DFT results

monoclinic hafnium oxide, Ta-H pair (Ta_Hf–H_i), total spin moment of 0 μB in the 0 charge state and 1 μB in the -1 charge state
functional: HSE06 hybrid DFT
transition level above valence band (0/-1): 5.00 eV
transition level below conduction band (0/-1): 0.72 eV

clean Al(111) single-crystal surface, ordered monolayer of the alkyne C14H26 (R-C≡CH → RCC* + ½ H2, R = dodecyl), 1-molecule cell, 4.84 molecules/nm²
functional: rev-vdW-DF2
remark: not checked against measurements; a thicker slab binds a little more weakly
reaction energy per molecule (from the uncoated surface and the gas, negative if favourable): -1.41 eV
reaction energy per area (from the uncoated surface and the gas, negative if favourable): -6.8 eV/nm²

adsorbed TiBr4 reacting with adsorbed Al to give adsorbed TiBr3 plus adsorbed AlBr on the Al-terminated (110) surface of Al3Ti precovered with 17.1 Al per nm², surface cell area 1.4 nm²
functional: harmonic transition-state theory on optB88-vdW//rev-vdW-DF2
remark: the same calculation in rev-vdW-DF2 missed its lab check on clean surfaces' barriers; the surface itself rearranges; the layer rearranges into a higher form than its reference, and a lower one may exist; the path may rise further; only an estimate, as no saddle converged; may be too fast, as any rise to the separated fragments isn't counted
log10 of the forward rate constant in s⁻¹ (200 °C, per site at unit coverages): 8.8
log10 of the forward rate constant in s⁻¹ (300 °C, per site at unit coverages): 9.5
log10 of the forward rate constant in s⁻¹ (400 °C, per site at unit coverages): 9.9

Fe replacing Ga near the interface between an Al2O3 overlayer and GaN(0001), distance from interface 1 3.4 Å, within GaN, (0001) Ga-face in contact with Al2O3
functional: HSE06 hybrid DFT
remark: one site in one model
transition level above valence band of GaN (0/-1): 2.67 eV

N2O on CH3-precovered Ru(0001) (5.9 CH3/nm²), surface cell area 1.02 nm²
functional: r2SCAN+rVV10//rev-vdW-DF2
remark: the same calculation in rev-vdW-DF2 missed its lab check on clean surfaces; an adsorbed state may be short-lived
change in adsorption energy from the clean surface (positive if weaker): 0.28 eV

bare wurtzite ZnO(10-10), O atom (in C2H3O2; bonded to C, and to Zn of the surface; one of 2 alike) of reacted acetic acid (split into C2H3O2 (on Zn) and H (on O)), coverage 0.75 per nm²
functional: PBEsol ΔSCF on r2SCAN+rVV10 geometries
remark: other products may be lower
core-level O 1s binding energy (from the vacuum level of the adsorbate-free surface, calibrated to one measured line): 537.05 eV
core-level O 1s binding-energy shift (relative to the substrate's own line): 1.43 eV

hexagonal lanthanum oxide in P-3m1, Si-vacancy pair (Si_La–V_O), q = +2, 6-fold coordinated O site, C1 symmetry (nearly Cs)
functional: HSE06 at r2SCAN's lattice
mean distance from Si to 4 O neighbours (for the defect's Si): 1.655 Å

Rh (rhodium) in Fm-3m, free-standing (110) slab, 1.21 nm thick,, thickness: 9 atomic layers, top-side adsorbate: ordered N at 9.8 atoms/nm², temperature: 300 K, transport direction: [1-10]
functional: PBEsol on rescaled r2SCAN geometries
remark: not checked against measurements; functionals differ widely on its moments
ballistic conductance per width: 23.4 G₀/nm
ballistic conductance per cross-sectional area: 1.50 ×10¹⁵ S/m²
ratio to the bulk's ballistic conductance per area: 0.647
ratio to the bulk's conductivity (at the same constant relaxation time): 0.399
ratio to the clean film's ballistic conductance (along the same crystal direction): 0.857

Ti-doped polar orthorhombic Hf0.75Zr0.25O2 (Pca2₁) with Ti on 3.12% of cation sites, fully relaxed, one Hf23Zr8TiO64 SQS, lowest unconstrained polarization switching pathway found for 32 f.u.
functional: r2SCAN+rVV10
volume per cation site (at the transition state): 32.87 Å³
computed band gap (at the transition state): 3.5 eV

uncovered (110) face of molybdenum, band of the umbrella of CH3 bonded to C (mixed with the antisymmetric deformation of CH3 bonded to C; the higher in wavenumber of 2 such; one mode per cell) at the reacting site before the step Et* + H* → C2H6 (earlier: C2H6 dissociates at a bond to H), cell area 1.1 nm²
functional: r2SCAN+rVV10
remark: not checked against measurements
infrared intensity (per cell, field normal to the surface): 3.7 km/mol

amorphous InGaZnO_x (In/Ga/Zn molar ratio 2/3/1), Ga atom (bonded to 4 O; to 5 O without the defect; 3.66 Å from the defect) at interstitial H (charge +1; as a hydroxyl; nearest metals Ga at 2.3 Å, In at 2.6 Å, In at 2.7 Å, In at 2.9 Å and In at 2.9 Å)
functional: r2SCAN meta-GGA
remark: not checked against measurements; a learned potential made the glass; without the cell's charged background, about 0.2 eV higher per unit of positive charge; with the core hole its sign may differ
initial-state Ga 1s binding-energy shift (relative to its element's mean in the defect-free film): 0.20 eV
initial-state Ga 1s binding-energy shift (relative to the same atom without the defect): 0.08 eV

(110)-oriented GaP with a clean surface, etch step COF2(g) → COF (on 1 P) + F (on 1 Ga) (COF2 breaking its C-F bond), 1.25 nm² surface cell
functional: RPBE//r2SCAN+rVV10
remark: not checked against measurements
reaction energy (from the separated reactants to the product): -0.57 eV

stibnite antimony trisulfide in Pnma, Pt in an interstitial position
functional: r2SCAN+rVV10 with HSE06 band edges
remark: a lower state may be missing; unreliable, as a larger cell changes the relaxation energy greatly
relaxation energy (electron capture at charge +4): 0.37 eV
mean phonon energy (electron capture at charge +4): 22 meV

amorphous InGaZnO_x (In/Ga/Zn molar ratio 3/1/1), In atom (neighbours O at 2.12, 2.17, 2.19, 2.21 and 2.40 Å; H at 1.91 Å; nearest metal In at 3.12 Å; 1.91 Å from the defect) at an O vacancy holding two H (charge 0; as two H on metals; the missing O was bonded to 3 In and 1 Zn; nearest metals In at 2.1 Å, In at 2.1 Å, Zn at 2.3 Å, In at 2.5 Å and Zn at 2.9 Å)
functional: r2SCAN meta-GGA
remark: such values missed their lab check, which had only other elements; a learned potential made the glass
quadrupole coupling C_Q of ¹¹⁵In: 124 MHz
field-gradient asymmetry η: 0.77

fluorinated anatase TiO2(101), with 5.2 terminal F and 5.2 bridging F per nm², 1.16 nm² surface cell
functional: HSE06//r2SCAN+rVV10
highest occupied level of the slab's upper half (relative to vacuum): -10.49 eV
lowest unoccupied level of the slab's upper half (relative to vacuum): -6.50 eV

Ni2Al3 in P-3m1, interstitial Ru next to a vacancy of Al, vacancy on the 1a Al site, in a hole beside the vacant site
functional: RPBE + defect scattering theory
remark: not checked against measurements
residual resistivity in the dilute limit (averaged over directions): 30.0 μΩ cm per at.%